## WCu₃ (Pmmn), using the TiCu₃ cell parameters
PBEsol results
electronic DOS in a window of about ±0.4 eV centered on the Fermi energy: 0.757 states/eV per atom

## Al3In3P2N3Sb (Pmm2), +1% biaxial strain in the (100) plane
HSE06 results
electronic DOS in a window of about ±0.4 eV centered on the Fermi energy: 0.159 states/eV per atom

## PZT 50/50 (P4/mmm)
PBEsol results
calculated minimum direct energy gap: 1.647 eV

## Cs₂HfBr₅I (I4mm), +2% equibiaxial strain in (110), other strain components zero
sX-LDA results
calculated minimum direct energy gap: 3.388 eV